Within PBE+D3(BJ), VHf3S8 (P2/m, monoclinic) (under uniaxial strain of +2% in the [010] direction, other dimensions fixed) is found to have a theoretical energy gap of 0.00 eV. TiZrPb2O6 (P4/mmm, tetragonal) was studied in DFT-PBEsol, where its theoretical energy gap equals 1.61 eV.